polar orthorhombic (Pca21) Hf0.5Zr0.5O2 with Ca on 3.12% of the cation sites and compensating vacancies on 1.56% of the O sites, stress-free, one quasi-random Zr16Hf15CaO63 cell, uniform polarization reversal through the tetragonal structure by r2SCAN+rVV10 → average anion displacement relative to the cations 0.530 Å, effective charge of an anion over its travel -1.96 e
orthorhombic Pca2_1 ZrO$_{2}$ with Al and Ti on 12.5% and 6.25% of the cation sites and compensating V_O on 3.12% of the O sites, stress-free, one quasi-random Zr26Al4Ti2O62 cell, uniform polarization reversal with the polar and spacer layers swapping roles by r2SCAN+rVV10 → average anion displacement relative to the cations 0.432 Å, effective charge of an anion over its travel -1.96 e
polar orthorhombic ZrO$_{2}$ with Si substituting for 6.25% of the cations, (111) film at +1% biaxial strain, one quasi-random Zr30Si2O64 cell, uniform polarization reversal with oxygen crossing the cation planes, through Pbcm by r2SCAN+rVV10 (remark: the polar phase is strongly distorted) → average anion displacement relative to the cations 0.851 Å, effective charge of an anion over its travel -2.02 e
polar orthorhombic (space group No. 29, Pca2_1) Hf$_{0.5}$Zr$_{0.5}$O$_{2}$ containing W on 12.5% of cation sites and compensating cation-site vacancies on 6.25% of cation sites, stress-free, one quasi-random Zr14Hf12W4O64 cell, uniform polarization reversal with the polar and spacer layers swapping roles by r2SCAN+rVV10 (remark: the polar phase is strongly distorted) → average anion displacement relative to the cations 0.461 Å, effective charge of an anion over its travel -1.95 e
polar orthorhombic HfO$_{2}$ with Te substituting for 6.25% of the cations, stress-free, one quasi-random Hf30Te2O64 cell, uniform polarization reversal with the polar and spacer layers swapping roles by r2SCAN+rVV10 → average anion displacement relative to the cations 0.553 Å, effective charge of an anion over its travel -1.87 e
wurtzite AlN alloyed with In at 16.7% of the cation sites, (0001) film at +2% biaxial strain, one quasi-random Al40In8N48 cell, uniform polarization reversal through the layered hexagonal structure by r2SCAN+rVV10 → average anion displacement relative to the cations 1.145 Å, effective charge of an anion over its travel -3.02 e
polar orthorhombic (Pca21) HfO2 with Ca on 3.12% of the cation sites and compensating vacancies on 1.56% of the O sites, (001) film at +1% biaxial strain, one quasi-random Hf31CaO63 cell, uniform polarization reversal through the tetragonal structure by r2SCAN+rVV10 (remark: the tetragonal structure is no minimum here, so the path may pass by others) → average anion displacement relative to the cations 0.520 Å, effective charge of an anion over its travel -1.91 e
wurtzite-structure AlN containing 4.17 at.% calcium and 4.17 at.% zirconium relative to total cations, stress-free, one quasi-random Al44Ca2Zr2N48 cell, uniform polarization reversal through the layered hexagonal structure by r2SCAN+rVV10 → average anion displacement relative to the cations 1.158 Å, effective charge of an anion over its travel -2.98 e